formula, symmetry, case, functional, largest I–ligand distance in the first coordination shell [Å], volume change [%]
C4H7I2NS2, Cc, at 2.5 GPa, r2SCAN+D3(BJ), 3.117, -13.04
C14H12F12I2N2, P-1, at 2 GPa, r2SCAN+D3(BJ), 2.161, -11.96